| compound | space group | functional | result |
|---|---|---|---|
| K2TlAs | P2_1/m, no. 11 | r²SCAN+rVV10 shifted to the HSE06 gap | RI at 589 nm (40° from the c axis) 2.49; refractive index along the b axis at 589 nm 2.99; refractive index at 589 nm for light polarized at 20° to a 2.72 |
| RbCrV2O7 | P2/c, no. 13 | r²SCAN+U shifted to the HSE06 gap | RI at 589 nm (48° from the c axis) 2.11; refractive index at 589 nm for light polarized at 36° to a 2.20; refractive index along the b axis at 589 nm 2.32 |
| NpPu4O10 | I4/m, no. 87 | r²SCAN shifted to the HSE06 gap | index of refraction at 589 nm for light polarized perpendicular to the c-axis 2.85; refractive index for 589 nm light polarised parallel to the c-axis 2.81 |
| SrAlNbO5 | C2/c, no. 15 | r²SCAN shifted to the HSE06 gap | refractive index along the b axis at 589 nm 1.97; refractive index at 589 nm nearly normal to the bc plane 1.98; RI at 589 nm (5° from the c axis) 2.02 |
| LiVSeS | P-3m1, no. 164 | r²SCAN shifted to the HSE06 gap | index of refraction at 589 nm for light polarized perpendicular to the c-axis 3.32; refractive index for 589 nm light polarised parallel to the c-axis 2.99 |
| K2GaSbBr6 | R3, no. 146 | r²SCAN+rVV10 shifted to the HSE06 gap | index of refraction at 589 nm for light polarized perpendicular to the c-axis 2.73; refractive index for 589 nm light polarised parallel to the c-axis 2.75 |
| C8H8N2Br2 | C2/m, no. 12 | r²SCAN+rVV10 shifted to the HSE06 gap | refractive index along the b axis at 589 nm 1.60; refractive index at 589 nm nearly normal to the bc plane 1.74; RI at 589 nm (9° from the c axis) 1.89 |
| La2ZnNiO6 | R-3 | r²SCAN+U shifted to the HSE06 gap | index of refraction at 589 nm for light polarized perpendicular to the c-axis 3.04; refractive index for 589 nm light polarised parallel to the c-axis 2.99 |